DFT results

We ran r2SCAN meta-GGA on the (110) face of Y2ZnAl in Fm-3m, no. 225 (10.0 Å thin film) and found that its density of states within about 0.2 eV of the Fermi level is 0.846 states/eV per atom.
We ran DFT-LDA on the (001) face of NbCo in Pnma, no. 62 (5.0 Å thin film) and found that its density of states within about 0.2 eV of the Fermi level is 0.958 states/eV per atom.
We ran DFT-LDA on the (001) face of TaTi4C5 in I4/m, no. 87 (8.7 Å thin film) and found that its density of states within about 0.2 eV of the Fermi level is 0.256 states/eV per atom.
We ran DFT (PBEsol) on the (110) face of MgY2Sc in P4mm, no. 99 (12.4 Å thin film) and found that its density of states within about 0.2 eV of the Fermi level is 1.629 states/eV per atom.